Simulation summary

With rev-vdW-DF2, we obtain for W in place of one Ru atom 2.2 Å below the Ru/Si-terminated CsCl-type RuSi(110) surface (remark: this method missed its lab check on pure metals) a substitution energy (W taken from solid W, Ru returned to solid Ru) of 2.10 eV and a segregation energy (from the like site 4.2 Å deep, negative if this site is favored) of 0.33 eV.

With rev-vdW-DF2, we obtain for substitutional Rh at the Ni site 0.5 Å below the Ni/Si-terminated NiSi(111) surface (axes b < a < c) (remark: this method missed its lab check on pure metals) a substitution energy (Rh taken from solid Rh, Ni returned to ferromagnetic solid Ni) of -0.37 eV and a segregation energy (from the like site 4.0 Å deep, negative if this site is favored) of 0.08 eV.

With r2SCAN+rVV10 on rescaled rev-vdW-DF2 geometries, we obtain for substitutional W at a site 1.8 Å below the Ir(100) surface (remark: the same calculation in rev-vdW-DF2 missed its lab check on pure metals; the real surface reconstructs, unlike this one) a substitution energy (W taken from solid W, Ir returned to solid Ir) of -1.48 eV and a segregation energy (from the like site 3.8 Å deep, negative if this site is favored) of -0.54 eV.

Calculations on Hf-substituted Ru(10-10) (one host atom replaced in the top layer) with rev-vdW-DF2 (remark: this method missed its lab check on pure metals) yield a substitution energy (Hf taken from solid Hf, Ru returned to solid Ru) of -1.80 eV and a segregation energy (from the like site 4.6 Å deep, negative if this site is favored) of -1.08 eV.

Calculations on substitutional As at a site 3.7 Å below the Cu(110) surface with RPBE on rescaled rev-vdW-DF2 geometries (remark: the same calculation in rev-vdW-DF2 missed its lab check on pure metals) yield a substitution energy (As taken from gaseous AsH3 minus 3/2 H2, Cu returned to solid Cu) of -0.07 eV.

With rev-vdW-DF2, we obtain for substitutional Ta at a site 3.7 Å below the Rh(100) surface (remark: this method missed its lab check on pure metals) a substitution energy (Ta taken from solid Ta, Rh returned to solid Rh) of -1.87 eV.

With RPBE on rescaled rev-vdW-DF2 geometries, we obtain for Ga filling a single Ni vacancy 0.7 Å beneath the δ-Ni2Si(100) surface with Ni termination (axes b < a < c, Ga relaxes off the site) (remark: the same calculation in rev-vdW-DF2 missed its lab check on pure metals; the clean slab may be magnetic) a substitution energy (Ga taken from gaseous GaH3 minus 3/2 H2, Ni returned to ferromagnetic solid Ni) of -1.13 eV.

With RPBE on rescaled rev-vdW-DF2 geometries, we obtain for Ti_Sc in ScSi(010) (Sc termination, depth 4.8 Å) (axes c < a < b) (remark: the same calculation in rev-vdW-DF2 missed its lab check on pure metals) a substitution energy (Ti taken from solid Ti, Sc returned to solid Sc) of 0.42 eV.

Calculations on the B_Sc defect 2.6 Å beneath the Al/Sc-terminated (111) surface of Al3Sc (B relaxes off the site) with r2SCAN+rVV10 on rescaled rev-vdW-DF2 geometries (remark: the same calculation in rev-vdW-DF2 missed its lab check on pure metals) yield a substitution energy (B taken from gaseous BH3 minus 3/2 H2, Sc returned to solid Sc) of 2.65 eV and a segregation energy (from the like site 4.9 Å deep, negative if this site is favored) of -0.48 eV.

With r2SCAN+rVV10 on rescaled rev-vdW-DF2 geometries, we obtain for Si-terminated tetragonal MoSi2(112) with one Mo atom 5.0 Å below the surface replaced by Rh (remark: the same calculation in rev-vdW-DF2 missed its lab check on pure metals) a substitution energy (Rh taken from solid Rh, Mo returned to solid Mo) of 0.61 eV.

Calculations on stepped Mo(321) with one top-plane Mo atom replaced by In with RPBE on rescaled rev-vdW-DF2 geometries (remark: the same calculation in rev-vdW-DF2 missed its lab check on pure metals) yield a substitution energy (In taken from gaseous InH3 minus 3/2 H2, Mo returned to solid Mo) of -2.95 eV and a segregation energy (from the like site 4.0 Å deep, negative if this site is favored) of -2.37 eV.

With r2SCAN+rVV10 on rescaled rev-vdW-DF2 geometries, we obtain for substitutional Ta at a site 1.5 Å below the W(100) surface (remark: the same calculation in rev-vdW-DF2 missed its lab check on pure metals) a substitution energy (Ta taken from solid Ta, W returned to solid W) of -0.29 eV and a segregation energy (from the like site 4.6 Å deep, negative if this site is favored) of 0.01 eV.

Calculations on Br substituting for one Si atom at a depth of 0.6 Å in Si-terminated C54 TiSi2(111) (axes a < b < c, Br relaxes off the site) with RPBE on rescaled rev-vdW-DF2 geometries (remark: the same calculation in rev-vdW-DF2 missed its lab check on pure metals; the clean surface is partly reconstructed) yield a substitution energy (Br taken from gaseous HBr minus ½ H2, Si returned to solid Si) of -0.32 eV and a segregation energy (from the like site 4.4 Å deep, negative if this site is favored) of -3.15 eV.

With RPBE on rescaled rev-vdW-DF2 geometries, we obtain for O substituting for one Nb atom at a depth of 4.1 Å in Si-terminated NbSi2(10-12) (O relaxes off the site) (remark: the same calculation in rev-vdW-DF2 missed its lab check on pure metals) a substitution energy (O taken from gaseous H2O minus H2, Nb returned to solid Nb) of 4.50 eV.

With RPBE on rescaled rev-vdW-DF2 geometries, we obtain for Sn substituting for one Co atom at a depth of 0.7 Å in Si-terminated CoSi2(111) (Sn relaxes off the site) (remark: the same calculation in rev-vdW-DF2 missed its lab check on pure metals; the thin clean slab is slightly more stable with its upper planes slid) a substitution energy (Sn taken from solid α-Sn, Co returned to ferromagnetic solid Co) of 1.27 eV.

Calculations on In substituting for one Mo atom at a depth of 2.4 Å in Si-terminated Mo3Si(110) with rev-vdW-DF2 (remark: this method missed its lab check on pure metals) yield a substitution energy (In taken from gaseous InH3 minus 3/2 H2, Mo returned to solid Mo) of 0.64 eV and a segregation energy (from the like site 4.1 Å deep, negative if this site is favored) of -0.12 eV.

With RPBE on r2SCAN geometries, we obtain for Al on Ni's site in amorphous Ni55W45 (mean over sites) (remark: not checked against measurements; a learned potential made the glass) a substitution energy (against bulk Al and bulk Ni) of -0.58 eV.

With RPBE on rescaled rev-vdW-DF2 geometries, we obtain for P in place of one Si atom 1.4 Å below the Si-terminated MnP-type RhSi(011) surface (axes b < a < c) (remark: the same calculation in rev-vdW-DF2 missed its lab check on pure metals) a substitution energy (P taken from gaseous PH3 minus 3/2 H2, Si returned to solid Si) of 0.17 eV and a segregation energy (from the like site 4.2 Å deep, negative if this site is favored) of -0.16 eV.

Calculations on Pt in place of one Co atom 2.1 Å below the Al/Co-terminated CoAl(110) surface with r2SCAN+rVV10 on rescaled rev-vdW-DF2 geometries (remark: the same calculation in rev-vdW-DF2 missed its lab check on pure metals; the slab may have a lower magnetic state) yield a substitution energy (Pt taken from solid Pt, Co returned to ferromagnetic solid Co) of -1.00 eV and a segregation energy (from the like site 4.1 Å deep, negative if this site is favored) of -0.27 eV.

Calculations on Ni substituting for one Ir atom at a depth of 3.5 Å in Si-terminated IrSi(011) (axes b < a < c) with r2SCAN+rVV10 on rescaled rev-vdW-DF2 geometries (remark: the same calculation in rev-vdW-DF2 missed its lab check on pure metals) yield a substitution energy (Ni taken from ferromagnetic solid Ni, Ir returned to solid Ir) of 0.12 eV.

With RPBE on rescaled rev-vdW-DF2 geometries, we obtain for the Hf_Si defect 3.0 Å beneath the Co/Si-terminated (100) surface of CoSi (remark: the same calculation in rev-vdW-DF2 missed its lab check on pure metals; the clean slab may be magnetic) a substitution energy (Hf taken from solid Hf, Si returned to solid Si) of 0.96 eV.

With RPBE on rescaled rev-vdW-DF2 geometries, we obtain for Ru_Si in NiSi2(111) (Si termination, depth 1.4 Å) (remark: the same calculation in rev-vdW-DF2 missed its lab check on pure metals) a substitution energy (Ru taken from solid Ru, Si returned to solid Si) of 0.54 eV and a segregation energy (from the like site 4.6 Å deep, negative if this site is favored) of 0.49 eV.

Calculations on substitutional Cu at the Al site 4.4 Å below the Al/Ir-terminated IrAl(110) surface with BEEF-vdW on rescaled rev-vdW-DF2 geometries (remark: the same calculation in rev-vdW-DF2 missed its lab check on pure metals) yield a substitution energy (Cu taken from solid Cu, Al returned to solid Al) of 1.98 eV.

Calculations on F in place of one Si atom 0.5 Å below the Si-terminated tetragonal WSi2(112) surface (F relaxes off the site) with RPBE on rescaled rev-vdW-DF2 geometries (remark: the same calculation in rev-vdW-DF2 missed its lab check on pure metals; a whole plane shifted sideways, so it may depend on the slab's size; metastable, as the impurity lies lower away from the site) yield a substitution energy (F taken from gaseous HF minus ½ H2, Si returned to solid Si) of 0.13 eV and a segregation energy (from the like site 4.4 Å deep, negative if this site is favored) of -3.62 eV.